DFT results

Calculations on an isolated pair of neutral Si and Tc atoms (lowest electronic state found, relative to the separate atoms) with scalar-relativistic Hartree-Fock (remark: not checked against measurements) yield an E_int at R = 0.5 Å of 1146.7 eV, an E_int at R = 0.6 Å of 653.4 eV, an E_int at R = 0.7 Å of 402.7 eV, an E_int at R = 0.8 Å of 257.3 eV, an E_int at R = 0.9 Å of 165.6 eV and an E_int at R = 1 Å of 106.1 eV.

Calculations on the reaction SiF2I* → SiFI* + F* on Si-terminated Mo3Si(110) with optB88-vdW//rev-vdW-DF2 (remark: not checked against measurements) yield a ΔE of reaction with adsorbates at infinite separation of 0.45 eV.

Calculations on the complex formed by tin at the hafnium position and an oxygen monovacancy in baddeleyite-type hafnium oxide (lowest-energy configuration for each charge state) with HSE06 (remark: the supercell may bias an open shell's anisotropy; not checked against measurements) yield a lowest eigenvalue of the elastic dipole tensor in charge state -1, with the Fermi level at the VBM (positive for lattice expansion) of 4.5 eV, a middle of the three eigenvalues of the elastic dipole P, charge state q = -1, Fermi level pinned at the VBM, P > 0 for expansion of 5.9 eV and a maximum principal elastic dipole, charge -1, EF − E_VBM = 0 (positive for expansion) of 10.8 eV.

Calculations on the band of the Ge-Cl stretch of Cl bonded to Ge (one mode per cell) at the reacting site before the step H* + Cl* → HCl(g) (at the two atoms of one dimer (Si-H and Ge-Cl)) on 2×1 Si(001) surface (clean except at the reaction site) (slab model with a cell area of 2.4 nm²) with PBEsol (remark: not checked against measurements; rough, from few k-points) yield a sum of the two in-plane components of the infrared intensity per cell of 28 km/mol.

With RPBE on rescaled r2SCAN geometries, we obtain for a freestanding nanowire (growth direction [110], diameter 0.73 nm) of gold in Fm3̄m (7 atoms per period) (remark: this method missed its lab check on elements' work functions) a workfunction ϕ of 4.88 eV.

With r2SCAN+rVV10 with PBEsol's Born charges and ε∞, we obtain for Sn-substituted perovskite SrTiO₃ (1 Sn on Ti sites per 8 formula units) (stress-free, space group R3, pseudocubic axes a ≤ b ≤ c, single domain at 0 K and fixed strain) (remark: this method missed its lab check; the cell is polar, so this may be a frozen ferroelectric's response; omits the quantum motion that keeps real SrTiO3 non-polar) an avg. static dielectric constant κ of 153, a static εr (E ∥ a) of 153, a b-axis static dielectric constant of 153 and a static relative permittivity along the c axis of 153.

With r2SCAN+rVV10, we obtain for rutile TiO2 with 1 Ta for Ti and 1 N for O in 8 formula units (lowest arrangement found, stress-free, space group Cm, the ideal rutile cell's axes a ≤ b) (remark: not checked against measurements; the cell is polar, so this may be a frozen ferroelectric's response; undoped rutile TiO2 comes out much too soft; includes local shifts around the defects) a P_ion (formal charges) of 3.3 μC cm⁻².

With scalar-relativistic MP2, we obtain for an isolated neutral B–Mn atom pair (most stable electronic state found, E = 0 for the dissociated atoms) (remark: not checked against measurements) an E_int at R = 0.1 Å of 9057.5 eV, an E_int at R = 0.125 Å of 6341.3 eV, an E_int at R = 0.15 Å of 4653.2 eV, an E_int at R = 0.2 Å of 2703.5 eV, an E_int at R = 0.25 Å of 1673.5 eV and an E_int at R = 0.3 Å of 1092.4 eV.

Calculations on gaseous SnF(dmamp) (name: (1-dimethylamino-2-methyl-2-propoxo)fluorotin) with ωB97M-V without VV10//ωB97X-D3(BJ) (remark: not checked against measurements) yield a rotationally averaged electronic polarisability in the static limit of 18.5 Å^3.

With transition-state theory with Eckart tunneling on r2SCAN-D4//ωB97X-D3(BJ), we obtain for the gas-phase protolysis Ru(EtCp)2 + HCOOH → Ru(EtCp)(HCOO) + EtCpH (EtCpH: 1-ethylcyclopentadiene) (remark: the same calculation in ωB97M-V missed its lab check on rates) a common logarithm of the high-pressure limiting rate coefficient in cm³ molecule⁻¹ s⁻¹ at 100 °C of -36.2, a common logarithm of the high-pressure limiting rate coefficient in cm³ molecule⁻¹ s⁻¹ at 200 °C of -31.6, a common logarithm of the high-pressure limiting rate coefficient in cm³ molecule⁻¹ s⁻¹ at 300 °C of -28.6 and a common logarithm of the high-pressure limiting rate coefficient in cm³ molecule⁻¹ s⁻¹ at 400 °C of -26.5.

With HSE06 + Boltzmann transport with a constant mean free path, we obtain for SrNi2P2 in I4/mmm (r2SCAN structure) (remark: the same calculation in r2SCAN missed its lab check; so anisotropic that a polycrystal's value can lie far from the mean) a 1/(e·abs(mean RH)) at 295 K of 42.1 ×10²² cm⁻³ and a μH/λ at 295 K (mean free path λ in nm) of 0.134 cm²/(V s).

Calculations on the reactant complex of the gas-phase oxidative addition MoCp(CO)(NO) + CH3CH2I → Mo(C2H5)CpI(CO)(NO) (spin-zero state) with ωB97X-D3(BJ) yield a sum of Hirshfeld atomic charges Σq over the fragment from reactant 1 of -0.21 e.

With DD-PBE0 on HSE06 geometries, we obtain for copper at the hafnium position in ordered Hf₀.₅Zr₀.₅O₂ in Pc (polar orthorhombic phase, Hf and Zr in alternate (001) planes, charge +1, spin 2, about C1 symmetry, nucleus: Zr with 7 O at 2.04 to 2.30 Å, 3.62 Å from the atom with the most spin) (remark: hardly checked against measurements for such a metal; this charge is never the stable one; a lower, rearranged state exists; the isotropic part is numerically unsure by about 3 MHz; the isotropic part lacks core polarization) an isotropic component of the ⁹¹Zr hyperfine tensor of -3.08 MHz.

Calculations on boron at the phosphorus position in zinc blende indium phosphide (defects of charge -2, ignoring scattering from mobile carriers) with HSE06 (partly with r2SCAN force constants) + T-matrix and Boltzmann transport (remark: the same calculation in r2SCAN missed its lab check on dopants that give free carriers; the defect's scattering is probably a little low) yield a defect concentration for a 10% reduction in lattice thermal conductivity at 300 K of 1.2e+19 per cm³ and a defect concentration for a 50% reduction in lattice thermal conductivity at 300 K of 2.1e+20 per cm³.

Calculations on gaseous TeO(OH) (name: hydroxooxotellurium) with ωB97M-V without VV10//ωB97X-D3(BJ) yield a permanent dipole moment (PDM) of 2.29 D.

With a collision-limit estimate on ωB97M-V//PBE0-D3(BJ), we obtain for the gas-phase reaction LaCl2(NH2) → LaCl2 + NH2 (remark: not checked against measurements) an upper-limit estimate of log10(k∞ / s⁻¹) at T = 200 °C of -29.4, an upper-limit estimate of log10(k∞ / s⁻¹) at T = 300 °C of -21.2 and an upper-limit estimate of log10(k∞ / s⁻¹) at T = 400 °C of -15.5.

With transition-state theory on rev-vdW-DF2//r2SCAN+rVV10, we obtain for the reaction Hacac → acac* + H* (by O-H scission; Hacac = acetylacetone (enol)) on clean C54-TiSi₂(001) surface (in-plane cell area 1.57 nm², pressure of the gas 10 Pa) (remark: this method missed its lab check on sticking probabilities; assumes that the H is carried off; its electronic state is in doubt; other bonds change too; the slab has a lower form) a log₁₀ of the net reaction rate per surface site (s⁻¹) at 150 °C, side reactions ignored of 3.7, a log₁₀ of the net reaction rate per surface site (s⁻¹) at 250 °C, side reactions ignored of 4.3, a log₁₀ of the net reaction rate per surface site (s⁻¹) at 350 °C, side reactions ignored of 4.3 and a log₁₀ of the net reaction rate per surface site (s⁻¹) at 450 °C, side reactions ignored of 4.3.

Calculations on a Pca2_1 ZrO₂(001) ferroelectric capacitor with Si-terminated CoSi₂(001) electrodes under short-circuit boundary conditions (thickness = 8 cation planes, misfit strain applied to the fluorite-type CoSi₂ electrodes, abrupt interfaces and a single domain assumed, polarization w.r.t. nonpolar cubic fluorite) with PBEsol in Quantum ESPRESSO on r2SCAN+rVV10 geometries (remark: the same calculation in HSE06 missed its lab check) yield a φBn at the interface where P points from the electrode into the film of 1.15 eV, a Φn (P pointing toward the interface) of 1.15 eV, a Φp (P pointing away from the interface) of 2.67 eV and a hole barrier Φh at the interface with positive bound polarization charge of 2.67 eV.

With ωB97M-V without VV10//ωB97X-D3(BJ), we obtain for gaseous GeH(vinyl) (name: hydrido(vinyl)germanium) a permanent dipole moment (PDM) of 1.10 D.

With r2SCAN+rVV10, we obtain for SiH(NMe2)3 adsorbed on Ir(111), with a quarter layer of O in fcc hollows (2×2) (molecularly adsorbed at 0.98 per nm²) (remark: at best metastable, as a reacted form is lower in r2SCAN+rVV10) a shortest bond length between an H atom of the adsorbate and an Ir atom of the surface of 1.70 Å, a largest-magnitude change in Si-H bond length on adsorption (signed) of 0.201 Å and a largest-magnitude change in Si-N bond length on adsorption (signed) of -0.030 Å.

Calculations on an inhibitor layer of butanal (bound by butanal → C4H7O* + ½ H2) on clean (100) surface of TiN (1.78 nm² periodic slab model) with rev-vdW-DF2//r2SCAN+rVV10 (remark: r2SCAN+rVV10 missed its lab check on layers' densities and losses) yield a full-layer coverage, until sites run out or further molecules gain over 0.7 eV less than the first of 5.6 molecules per nm².

Calculations on the reaction Ni(Me-amd)* → Ni* + Me-amd* on Al/Ni-terminated NiAl(110) precovered with 12.8 Al per nm² (0.94 nm² cell, Me-amd: N,N'-dimethylacetamidinate) with harmonic transition-state theory on rev-vdW-DF2 (remark: this method missed its lab check on clean surfaces' barriers; the surface itself rearranges) yield a log10(k1/s⁻¹), forward step, T = 200 °C of 11.1, a log10(k1/s⁻¹), forward step, T = 300 °C of 11.6, a log10(k1/s⁻¹), forward step, T = 400 °C of 12.0 and a log10 of the backward rate constant in site⁻¹ s⁻¹ at 300 °C and unit coverages of 9.5.

Calculations on the removal of one surface atom as PtO2(g) on O/Pt(111) with 11.2 O atoms nm⁻² adsorbed on the originally clean surface (in-plane supercell area: 0.80 nm2) with r2SCAN+rVV10 (remark: not checked against measurements; a rebuilt layer, which a real surface needn't reach; an upper bound) yield an energy cost of removal at the easiest site found, with any ligands abstracted from the surface of 3.87 eV.

With RPBE//r2SCAN+rVV10, we obtain for the ligand transfer F* + AlCl(CH3)2 → CH3* + AlFCl(CH3), which hands CH3 to a top Al atom (originally bonded to 4 F and 2 O) on AlOF in amorphous form (in-plane supercell area: 1.39 nm2) (remark: not checked against measurements; one site of one small amorphous model; the starting site has a lower form) a net reaction energy including product desorption, relative to the separated reactants of 0.62 eV, a reaction energy from the separated reactants to the adsorbed products, before desorption of -0.32 eV and a desorption energy of the product molecule of 0.94 eV.